Calculated properties

ordered MoS1.5Te0.5 (space group P3m1, No. 156), neutral sulfur vacancy (V_S) (site 2 of 3), 24 atoms per supercell by rVV10 => avg. 1NN radial relaxation around the defect (+ outward, − inward) -0.010 Å, maximum change in position of a host atom 0.084 Å
ordered GaSe0.25S0.75 (space group Pm, No. 6), neutral gallium vacancy (V_Ga) (site 4 of 4), 32 atoms per supercell by GGA-PBEsol => avg. 1NN radial relaxation around the defect (+ outward, − inward) 0.025 Å, maximum change in position of a host atom 0.849 Å
ordered InTe0.5Se0.25S0.25 (space group P3m1, No. 156), neutral indium vacancy (V_In) (site 1 of 4), 32 atoms per supercell by PBE+D3(BJ) => avg. 1NN radial relaxation around the defect (+ outward, − inward) 0.249 Å, maximum change in position of a host atom 1.240 Å
Ag2Cu3Se4 (space group P-43m, No. 215), neutral silver vacancy (V_Ag) (site 2 of 2), 36 atoms per supercell by GGA-PBEsol => avg. 1NN radial relaxation around the defect (+ outward, − inward) -0.289 Å, maximum change in position of a host atom 0.289 Å
Bi2Sb2Se3Te3 (space group Cm), neutral Se vacancy (site 2 of 3), 30-atom cell by PBE+D3(BJ) => avg. 1NN radial relaxation around the defect (+ outward, − inward) -0.138 Å, maximum change in position of a host atom 0.320 Å
ordered Mg0.5Zn0.5O (space group R3m, No. 160), neutral zinc vacancy (V_Zn), 28 atoms per supercell by r²SCAN => avg. 1NN radial relaxation around the defect (+ outward, − inward) 0.235 Å, maximum change in position of a host atom 0.261 Å
B2NbTi (space group Amm2, No. 38), neutral niobium vacancy (V_Nb), 28 atoms per supercell by r²SCAN => avg. 1NN radial relaxation around the defect (+ outward, − inward) 0.030 Å, maximum change in position of a host atom 0.093 Å
Mo2CuAl5 (space group P4/mmm), neutral Cu vacancy, 32-atom cell by GGA-PBE => avg. 1NN radial relaxation around the defect (+ outward, − inward) -0.019 Å, maximum change in position of a host atom 0.022 Å
Ge9Si (space group Cm), neutral Ge vacancy (site 5 of 9), 30-atom cell by GGA-PBE => avg. 1NN radial relaxation around the defect (+ outward, − inward) -0.608 Å, maximum change in position of a host atom 2.193 Å
zinc blende CSi, neutral silicon vacancy (V_Si), 32 atoms per supercell by r²SCAN => avg. 1NN radial relaxation around the defect (+ outward, − inward) 0.172 Å, maximum change in position of a host atom 0.172 Å
Cd3Os4Si3 (space group C2/m, No. 12), neutral cadmium vacancy (V_Cd) (next to 4 Cd and 8 Os), 30 atoms per supercell by r²SCAN => avg. 1NN radial relaxation around the defect (+ outward, − inward) -0.165 Å, maximum change in position of a host atom 1.110 Å
Re24Ti5 (space group I-43m), neutral Ti vacancy (next to 15 Re and 1 Ti), 29-atom cell by GGA-PBEsol => avg. 1NN radial relaxation around the defect (+ outward, − inward) -0.025 Å, maximum change in position of a host atom 0.130 Å
C2NbV (space group R-3m, No. 166), neutral niobium vacancy (Vac_Nb), 28 atoms per supercell by r²SCAN => avg. 1NN radial relaxation around the defect (+ outward, − inward) 0.004 Å, maximum change in position of a host atom 0.152 Å
CuGaO8W2 (space group P2, No. 3), neutral oxygen vacancy (V_O) (site 2 of 4), 24 atoms per supercell by GGA-PBEsol => avg. 1NN radial relaxation around the defect (+ outward, − inward) -0.142 Å, maximum change in position of a host atom 0.671 Å
cubic double perovskite Ba2O6WZn, neutral barium vacancy (V_Ba), 40 atoms per supercell by r²SCAN => avg. 1NN radial relaxation around the defect (+ outward, − inward) 0.056 Å, maximum change in position of a host atom 0.080 Å
hexagonal GeSb4Te7 (space group P-3m1), neutral Te-on-Sb antisite (site 2 of 2), 36-atom cell by r²SCAN+rVV10 => avg. 1NN radial relaxation around the defect (+ outward, − inward) 0.025 Å, maximum change in position of a host atom 0.053 Å
ZnGeNAs (space group P3m1), neutral Ge vacancy, 36-atom cell by GGA-PBE => avg. 1NN radial relaxation around the defect (+ outward, − inward) 0.259 Å, maximum change in position of a host atom 0.370 Å
In2Al3N5 (space group R-3m), neutral N vacancy (site 3 of 3), 40-atom cell by GGA-PBE => avg. 1NN radial relaxation around the defect (+ outward, − inward) 0.050 Å, maximum change in position of a host atom 0.053 Å
AlC2CdTi4 (space group P-6m2, No. 187), neutral aluminum vacancy (V_Al), 32 atoms per supercell by GGA-PBEsol => avg. 1NN radial relaxation around the defect (+ outward, − inward) 0.005 Å, maximum change in position of a host atom 0.029 Å
InGaBP3 (space group P3m1), neutral Ga-on-P antisite (next to 3 B), 24-atom cell by GGA-PBEsol => avg. 1NN radial relaxation around the defect (+ outward, − inward) 0.135 Å, maximum change in position of a host atom 0.138 Å
PtPdTe4 (space group P21/c), neutral Pd vacancy, 24-atom cell by r²SCAN+rVV10 => avg. 1NN radial relaxation around the defect (+ outward, − inward) -0.014 Å, maximum change in position of a host atom 0.071 Å
ordered CuGa0.5Al0.5O2 (space group P-3m1, No. 164), neutral gallium vacancy (V_Ga), 32 atoms per supercell by GGA-PBEsol => avg. 1NN radial relaxation around the defect (+ outward, − inward) 0.110 Å, maximum change in position of a host atom 0.128 Å
ordered LiZnP0.5As0.5 (space group R3m, No. 160), neutral lithium on the zinc site (Li_Zn) (10-fold site), biaxially strained by +1.2% in the (0001) plane ({111} in cubic notation), cell of 24 atoms by GGA-PBE => avg. 1NN radial relaxation around the defect (+ outward, − inward) -0.012 Å, maximum change in position of a host atom 0.068 Å
GeSi2C2Sn (space group P3m1), neutral Sn vacancy, 24-atom cell by GGA-PBEsol => avg. 1NN radial relaxation around the defect (+ outward, − inward) 0.087 Å, maximum change in position of a host atom 0.178 Å